Crystal, Symmetry, System, Method, Remark, Result
solution-phase binding step F⁻ + [ScF4(H2O)2]⁻ ⇄ [ScF5(H2O)]²⁻ + H2O (solvent: water), -, -, LC-ωPBE-D3(BJ)/SMD//B3LYP-D4 with no outer waters, the same calculation in ωB97M-V/SMD missed its lab check; the method's mean absolute error on like measurements is 8.8 log units, lg K for complex formation at 25 °C 9.9
amorphous SiO2 with 4.1 OH per nm², -, "reaction O-H* + Ru(tmm)(CO)3 → O-Ru(CO)3(tmm·H)* (Ru(tmm)(CO)3 = tricarbonyl(trimethylenemethane)ruthenium) at a full inhibitor layer of butanoic acid (bound by nPrCOOH + OH* → C4H7O2* + H2O; 3.4 per nm²), 1.45 nm² cell, gas at 10 Pa", transition-state theory on r²SCAN+rVV10, "not checked against measurements; an unconfirmed saddle; one patch of a glass that a learned potential made; the product can fall back, so it assumes a further step that takes 1 s; the slab has a lower form; with estimated vibrations", "log10 of the net rate per site in s⁻¹ at 150 °C, ignoring competing reactions -24.8; log10 of the net rate per site in s⁻¹ at 250 °C, ignoring competing reactions -22.8; log10 of the net rate per site in s⁻¹ at 350 °C, ignoring competing reactions -21.4"
clean platinum (111) surface, -, "reaction [C2H4O]H* + HfCl4 → [C2H4O]HfCl3* + HCl at a full inhibitor layer of ethanol (bound by EtOH → C2H5O* + ½ H2; 4.2 per nm²), A = 1.67 nm², P = 10 Pa", transition-state theory on r²SCAN+rVV10, "not checked against measurements; from a constrained structure, not a true saddle; the reference layer relaxed to a lower form; with estimated vibrations", "Ea(from adsorbed state, 250 °C) in the Arrhenius rate law 1.19 eV; base-10 logarithm of the Arrhenius A factor for reaction from the adsorbed precursor state in s⁻¹ at 250 °C 13.1; log10 of the first-order rate constant for reaction of the adsorbed species, in s⁻¹, at 250 °C 1.7; log10 of the reactive sticking probability at 250 °C -0.4"
gaseous W(CO)(NO), -, name: carbonyl(nitrosyl)tungsten, ωB97X-D3(BJ), -, vibrational zero-point energy 0.431 eV; smallest harmonic wavenumber 104 cm⁻¹; highest ν_harm 2024 cm⁻¹
hexagonal lanthanum oxide, -, "aluminum-for-lanthanum substitution (Al(La)), charge +1, spin 1/2, about Cs symmetry, nucleus: O with 4 La at 2.38 to 2.44 Å, 2.96 Å from the atom with the most spin, mean of 2 alike", DD-PBE0 on HSE06 geometries, -, ¹⁷O Fermi contact term -2.05 MHz; anisotropic ¹⁷O hyperfine coupling constant b (A∥ = a + 2b) -3.53 MHz; ¹⁷O quadrupolar coupling constant CQ -0.59 MHz; ∫(ρ↑ − ρ↓) dV over the atom's Voronoi cell 0.018 electrons
NiO* dissociation to Ni* and O* on the Ni(111) surface, -, -, r²SCAN+rVV10//rev-vdW-DF2, this method puts whole depositions too far uphill, energy of reaction with all species adsorbed separately -0.05 eV
amorphous 2:1:1 indium-gallium-zinc oxide, -, "O atom (bonded to 3 In and 1 Zn at 2.05 to 2.29 Å), defect-free, melt-quenched sample 3", HSE06 on r²SCAN geometries, such values missed their lab check; a learned potential made the glass, ¹⁷O quadrupolar coupling constant C_Q -2.95 MHz
gas-phase reaction SiF3(OiPr) → SiF3(OH) + propene, -, -, ωB97M-V//PBE0-D3(BJ), not checked against measurements, "ΔH‡_298K for a single step 221.9 kJ/mol; one-step free-energy barrier, ΔG‡, at T = 298 K and p = 1 bar 220 kJ/mol; one-step free-energy barrier, ΔG‡, at T = 500 K and p = 1 bar 219 kJ/mol; one-step free-energy barrier, ΔG‡, at T = 700 K and p = 1 bar 217 kJ/mol"
Mo thermal ALD on Mo(110) with Mo(CH2CHCH2)4 as the precursor and (CH3)3CNH2 as the co-reactant, -, "doses: 10 Pa for 2 s then 100 Pa for 10 s, with 5 s purges", a mean-field microkinetic model on RPBE//rev-vdW-DF2 (worse than guessing on published processes), "this model missed its lab check; the precursor already loosens a ligand as it lands; the model has no sink for the precursor's carbon, so any that stays limits growth; no growth of Mo, with solid C favoured; that may be false, as this functional puts deposition too far uphill", "net GPC (Mo, 100 °C) 0.00 atoms/nm²; net GPC (Mo, 200 °C) 0.00 atoms/nm²; net GPC (Mo, 300 °C) 0.00 atoms/nm²; net GPC (Mo, 400 °C) 0.00 atoms/nm²"
monoclinic HfO2, P21/c, "C on O's site, charge +1, spin 1/2, on the O site with 3 Hf at a mean 2.08 Å, about C1 symmetry, nucleus: O with 3 Hf at 2.04 to 2.10 Å, 2.76 Å from the atom with the most spin", PBEsol on HSE06 geometries, -, ¹⁷O Fermi contact term -9.41 MHz; anisotropic ¹⁷O hyperfine coupling constant b (A∥ = a + 2b) -4.83 MHz; ∫(ρ↑ − ρ↓) dV over the atom's Voronoi cell 0.033 electrons
amorphous phase of InGaZnO4 (270 K/ps quench), -, "O atom (bonded to 1 Ga and 3 Zn; 3.16 Å from the defect) at interstitial H (charge -1; as a hydroxyl; nearest metals Zn at 2.4 Å, Zn at 2.5 Å, In at 2.7 Å, In at 2.8 Å and Ga at 3.2 Å)", HSE06 on r²SCAN geometries, "such values missed their lab check; a learned potential made the glass; metals trap two of the electrons, and in HSE06 such forms are almost never as stable as charge +1", ¹⁷O quadrupolar coupling constant C_Q 1.94 MHz
2H-WS2, P63/mmc, "C on S's site next to N on S's site, 2H polytype, at the measured lattice, charge -1, atom: N with 1 C at 1.68 Å and 3 W at 2.04 Å, part of the defect", r2SCAN meta-GGA, -, ground-state Bader charge of N -1.10 e
monoclinic (P21/c) Hf0.5Zr0.5O2 with Mg on 3.12% of the cation sites and compensating vacancies on 1.56% of the O sites, -, "clamped to the polar phase's (001) plane at -1% biaxial strain, in its own lowest orientation, one quasi-random Zr16Hf15MgO63 cell", DFT (PBEsol), not checked against measurements, energy relative to the polar orthorhombic Pca2_1 film -44.1 meV per formula unit
reaction Ru(acac)2(CO)2* → Ru(CH3C(O)CHC(CH2)O)(acac)(CO)2* + H* on Ru(10-15), -, acac: acetylacetonate, optB88-vdW//rev-vdW-DF2, the same calculation in rev-vdW-DF2 missed its lab check, "energy barrier for the surface reaction from the adsorbed initial state 0.37 eV; apparent activation barrier, referenced to the gas-phase reactant -2.97 eV"
"δ-Ni2Si(100) (axes b < a < c), Ni-terminated: cyclo[C(CHCH3)CHCHCHCH]* → cyclo[C(CHCH2)CHCHCHCH]* + H*", -, -, harmonic transition-state theory on RPBE//rev-vdW-DF2, -, "200 °C forward rate constant, log10(k/s⁻¹) 5.1; 300 °C forward rate constant, log10(k/s⁻¹) 6.4; 400 °C forward rate constant, log10(k/s⁻¹) 7.4; log10 kb (s⁻¹ per site, unit coverages) at 300 °C 7.4; log10 of the reactive sticking probability at 300 °C -2.6"
CH3-covered Mo/N-terminated β-Mo2N(001) surface, -, supercell area of 1.08 nm², RPBE//rev-vdW-DF2, not checked against measurements; the surface itself rearranges; at best metastable in rev-vdW-DF2; lies above a mixture of thinner and denser layers in rev-vdW-DF2, "mean energy of adsorption per adsorbed species at 12.0 nm⁻² (more negative = stronger binding, zero = unbound) -0.57 eV"